Calculated properties

- In2PAs [P3m1]: PBE+D3(BJ) (remark: doubtful: it includes the strain energy of another functional's geometry) formation energy per atom -0.16 eV/atom
- orthorhombic PdCuSn2 [Pnnm, #58], (010) slab, film thickness 7.0 Å: DFT (PBE) (remark: doubtful) electronic density of states near the Fermi level (within about 0.2 eV) 0.444 states/eV per atom
- tetragonal ordered Zr0.5Ti0.5O2 [I-4m2, #119], (100) slab, film thickness 9.7 Å: rigid-ion Morse (force field) surface energy γ 1.79 J/m2
- ZnCd3S3Se [Amm2]: MACE-MPA-0 (machine-learned potential) polycrystalline shear wave velocity 1.891 km/s, Θ_D (elastic) 214.9 K
- tetragonal Ni3Zn2Ga [P4/mmm, #123], (110) slab, film thickness 3.9 Å: DFT-LDA WF 4.71 eV
- triclinic ordered Si0.75Ge0.25O2 [P1, #1], neutral Ge on the Si site (site 2 of 3), 24-atom supercell, elemental reference states: DFT (r2SCAN) (remark: doubtful) formation energy E_f 3.87 eV
- InGa2PAs2 [P3m1], (11-20) surface, 4.0 Å film: DFT (r2SCAN) CBM depth below vacuum 3.57 eV
- monoclinic Co6Pd [C2/m, #12]: MACE-MPA-0 (machine-learned potential) (remark: without LO-TO splitting) ω_max(Γ) 227 cm⁻¹
- tetragonal MnZn3 [P4/mmm, #123], neutral Zn vacancy (site 2 of 2), supercell of 32 atoms, under zinc-rich conditions: PET-OMat-S (machine-learned potential) (remark: doubtful) formation energy E_f 1.18 eV
- Cd2SSe [Cm], neutral S vacancy (site 1 of 3), 36-atom cell: DFT (r2SCAN) average outward displacement of the defect's nearest neighbors -0.201 Å, largest displacement magnitude among host-lattice atoms 0.693 Å
- rhombohedral HfTaC2 [R-3m, #166], neutral H interstitial, calculated in a cell of 28 atoms: DFT (PBEsol) largest displacement magnitude among host-lattice atoms 0.084 Å
- AgCu2Sn [Pmn21], Ge substituting for Sn, 1 in 8: DFT (PBEsol) electronic density of states near the Fermi level (within about 0.4 eV) 0.266 states/eV per atom